First-principles data

[GGA-PBEsol] fluorite-type TiH₂: electronic density of states near the Fermi level (within about 0.2 eV) = 0.563 states/eV per atom, Fermi velocity averaged over the Fermi surface = 1.953 10⁵ m/s